Calculated properties

Compound & Symmetry & Case & Method & Result \\
\hline
tetragonal Ca$_{2}$CuPtN & P4/mmm & - & PET-OMat-S (machine-learned potential) & bulk elastic modulus 81 GPa \\
monoclinic ordered Ga$_{0.25}$In$_{0.75}$As & P2/m & at 3 GPa & HSE06 hybrid DFT & volume per atom 21.4 Å^3/atom \\